Simulation summary

| Formula | System | Method | Remark | Calculated band-gap energy [eV] | experimental value |
|---|---|---|---|---|---|
| cinnabar HgTe | +2% isotropic strain within the (11-20) plane | AM05 | doubtful: it relaxed to a cell whose proportions differ from the given one's by over 8% | 0.28 | unstrained HgTe (F-43m): band gap 0.0 eV (300 K) |